Simulation summary

harmonic transition-state theory on optB88-vdW//rev-vdW-DF2 gives MoOCl3* + Zn* → MoOCl2* + ZnCl* on Mo(110) (14.3 Zn/nm² precoverage) (slab area 1.12 × 10⁻¹⁴ cm² per cell) (remark: the same calculation in rev-vdW-DF2 missed its lab check on clean surfaces' barriers; a lower minimum lies just before the saddle; may be too fast, as any rise to the separated fragments isn't counted) a lg(kf/s⁻¹) at 200 °C, site-normalised, unit coverages of 12.9, a lg(kf/s⁻¹) at 300 °C, site-normalised, unit coverages of 12.8 and a lg(kf/s⁻¹) at 400 °C, site-normalised, unit coverages of 12.8.

harmonic transition-state theory on optB88-vdW//rev-vdW-DF2 predicts that the surface reaction (CH3)2NNH2(ads) → N(CH3)2(ads) + NH2(ads) on CH2CHCHCH2-covered Ru(0001) (2.0 CH2CHCHCH2 per nm²) (slab area 1.02 × 10⁻¹⁴ cm² per cell) (remark: the same calculation in rev-vdW-DF2 missed its lab check on clean surfaces' barriers; may be too fast, as any rise to the separated fragments isn't counted) has a 200 °C forward rate constant, log10(k/s⁻¹) of 11.4, a 300 °C forward rate constant, log10(k/s⁻¹) of 11.7 and a 400 °C forward rate constant, log10(k/s⁻¹) of 11.9.

harmonic transition-state theory on optB88-vdW//rev-vdW-DF2 predicts that the reaction Rh(hfac)(CO)2* → Rh(CO)2* + hfac* on Rh(111) precovered with 5.7 NH per nm² (1.57 nm² cell, hfac: hexafluoroacetylacetonate) (remark: the same calculation in rev-vdW-DF2 missed its lab check on clean surfaces' barriers; the barrier may be too high, as the path starts above the reactants' lowest state; may be too fast, as any rise to the separated fragments isn't counted) has a 200 °C forward rate constant, log10(k/s⁻¹) of -12.5, a 300 °C forward rate constant, log10(k/s⁻¹) of -8.0, a 400 °C forward rate constant, log10(k/s⁻¹) of -4.7 and a log10(reaction probability per collision from the gas) at 300 °C, site blocking by the layer ignored of -1.4.